1. BiIn3Te2 (I4/mmm, #139), (211)-oriented surface: r²SCAN+rVV10 surface formation energy 0.5 J/m^2
2. Zn16Se15Br (Cm, #8), (041)-oriented surface: GGA-PBEsol surface formation energy 0.3 J/m^2
3. rhombohedral BiFeO3, (01-12)-oriented surface: r²SCAN+U surface formation energy 0.7 J/m^2
4. Tb2Au2Zn15 (R-3m), (01-12) surface: r²SCAN surface formation energy 1.2 J/m^2
5. Sc2Ir5GeB2 (P4/mbm, #127), (211)-oriented surface: r²SCAN surface formation energy 2.0 J/m^2
6. HfSe2S (P21/m, #11), (102)-oriented surface: r²SCAN+rVV10 surface formation energy 0.3 J/m^2
7. La7Cu16CoO32 (P1), (110) surface: r²SCAN surface formation energy 1.3 J/m^2
8. Ta4Ni2N (Fd-3m, #227), (311)-oriented surface, spin polarization neglected: r²SCAN surface formation energy 3.1 J/m^2